## clean (0001) surface of cobalt, surface Co atom (bonded to 9 Co, and to Cl of the adsorbate; 0.1 Å above the adsorbate-free surface's top heavy atom; one of 3 alike) beside adsorbed atomic Cl, coverage 1.19 per nm²
r2SCAN on r2SCAN+rVV10 geometries results
Bader charge of Co (ground state): 0.12 e
Bader charge of Co (with the core hole, counting its charge): 0.00 e
local spin moment of Co (ground state): 1.84 μB
local spin moment of Co (with the core hole): 0.52 μB